DFT results

- V3RhAu (I4mm): vdW-DF3-opt2 density of states within about 0.4 eV of the Fermi level 0.905 states/eV per atom
- Gd1 K1 Na1 O5 Ta1 (P4/nmm), (100)-oriented surface, film 8.5 angstroms in thickness: HSE06 electron affinity 0.9 eV
- Mg1 O6 Pb2 Ru1 (C2/m): PBEsol+DMFT largest lasting moment of a d shell in the paramagnet 1.247 μB, largest instantaneous moment of a d shell 2.009 μB
- Ir1 O4 Ru1 (Cmmm): SevenNet-l3i5 (machine-learned potential) bulk modulus 256 GPa
- La2 Pt5 Zn5 (Pmmm): r²SCAN+rVV10 density of states within about 0.4 eV of the Fermi level 0.435 states/eV per atom
- 21R-SiC (R3m), Se_Si center (site 1 of 7), 3.57% Se-doped: r²SCAN lattice constant a 3.093 Å, lattice constant c 53.02 Å, mean distance from the doped site to its 4 nearest neighbours 2.049 Å, change in volume per atom 1.205 %
- Al4 Ni1 Rh2 (R-3m), V_Ni^0 center, supercell of 28 atoms: HSE06 density of states within about 0.4 eV of the Fermi level 0.244 states/eV per atom
- Ag2TeI6 (P-31m), sheet, 1 layer: HISS+SOC electron affinity 4.4 eV
- Mg6 Pd2 Zn1 (P-3m1), (11-20)-oriented surface, film 9.2 angstroms in thickness: PBEsol (remark: doubtful) density of states within about 0.2 eV of the Fermi level 0.384 states/eV per atom
- Ag1 Ba1 Zn2 (R3m), (11-20)-oriented surface, film 9.0 angstroms in thickness: LDA density of states within about 0.2 eV of the Fermi level 0.764 states/eV per atom
- Hf1 Mo1 N2 (Pnma), (010)-oriented surface, film 7.5 angstroms in thickness: rev-vdW-DF2 (remark: doubtful: it includes the strain energy of another functional's geometry) surface energy 2.7 J/m2
- La5 Ru1 Se4 (I4/m), (110)-oriented surface, film 13.4 angstroms in thickness: vdW-DF-cx (remark: doubtful: it includes the strain energy of another functional's geometry) surface energy 0.8 J/m2
- Ba2F5 (Ibam), Cl substituting for F (site 2 of 3), 5% Cl: PBEsol density of states within about 0.4 eV of the Fermi level 0.553 states/eV per atom
- KGeH3 (Pmn21), neutral H vacancy (site 2 of 2), 40-atom cell: PBEsol mean outward shift of the defect site's first shell of neighbours -0.181 Å, largest shift of a host atom 0.271 Å
- Ga1 In7 Se8, isolated sheet: r²SCAN lattice constant a 8.007 Å, lattice constant b 13.87 Å, height between the outermost atoms 5.445 Å
- Ba1 Mg2 Si2 Sr1 (P4mm), Mg_Ba^0 center, 24-atom supercell, referenced to the pure elements: HSE06 (remark: doubtful: it includes the strain energy of another functional's geometry) formation energy 1.8 eV
- Fe3 Ir1 (Pmmn): r²SCAN (remark: doubtful: it relaxed to a cell whose proportions differ from the given one's by over 8%) formation energy 0.0 eV/atom
- Ca4IrO6 (R-3c), Zr substituting for Ca (6-fold site), 1 in 16: PBEsol substitution energy -2.4 eV
- Al3 Co1 Sn2 Zr3 (P31m), Co_Sn^0 center, supercell of 27 atoms: TASK density of states within about 0.4 eV of the Fermi level 0.422 states/eV per atom, spin polarisation near the Fermi level 13.78 %, net spin moment of the cell 4.906 μB, largest spin moment on one atom 1.282 μB
- Cu2 In2 Ni1 Pd1 Zr2 (P-4m2), Li_Cu center (site 2 of 2), 1/8 substitution: r²SCAN substitution energy -0.3 eV
- Se4 Zr5 (I4/m): r²SCAN volume 22 Å³/atom
- Cr3Si-type Mo3Si, Zn_Mo center, 1/24 substitution: r²SCAN lattice constant a 4.884 Å, mean distance from the doped site to its 14 nearest neighbours 2.832 Å, change in volume per atom -0.063 %
- Heusler YAu2In (Fm-3m), (110) surface, 4.9 Å film: LDA (remark: doubtful) density of states within about 0.2 eV of the Fermi level 0.669 states/eV per atom
- Ca1 La1 Se2 (I41/amd), (001)-oriented surface, film 17.8 angstroms in thickness: HISS (remark: doubtful: the k-mesh, or the interpolation on it, may be too coarse) density of states within about 0.2 eV of the Fermi level 0.259 states/eV per atom